DFT results

crystal; symmetry; system; method; remark; result
Mg2CdO3; P-3m1; on the lattice of Mg2ZnO3; DFT-PBEsol; -; electron band mass 0.33 m0
As2CO5; Imm2; using the Sb2CO5 cell parameters; PBE+D3(BJ); -; "avg. NN distance r_NN 1.679 angstrom; avg. 1NN shell distance (As site) 2.260 angstrom"
CuAlGeSe4; I-4; ε_biax = +2% in the (100) plane; PET-MAD-S 1.6 (machine-learned potential); -; "energy difference ΔE with respect to the unstrained lattice 3.767 meV/atom; half-trace of the in-plane stress tensor (compression negative) 1.256 GPa"
MgZn5O6; P-4m2; uniaxial strain ε = -1.5% along [100]; DFT-PBE; -; "lattice parameter c 13.97 angstrom; ρ 5.045 g/cc; avg. NN distance r_NN 1.995 angstrom; shortest Zn–X distance (X in the first shell) 1.998 angstrom; longest Zn–neighbour distance in the first coordination sphere 2.004 angstrom; mean transverse normal strain 0.514 %"
Sr2ZrRuO6; I4/m; at 3 GPa; DFT-PBE; -; "electronic DOS in a window of about ±0.2 eV centered on the Fermi energy 0.245 states/eV per atom; spin polarization near the Fermi level -98.11 %; largest on-site spin moment 1.456 μ_B"
BiSb3Zr4O14; R-3m; -; HSE06@PBE; -; calculated E_g 3.21 eV
MgGeZn2O4; P-42m; -; DFT-PBE; -; orientationally averaged effective hole mass (harmonic average) 1.774 m0
Sc2AgSiN4; P-6m2; -; PET-MAD-S 1.6 (machine-learned potential); without LO-TO splitting; maximum zone-center phonon frequency (no LO-TO splitting) 754 cm-1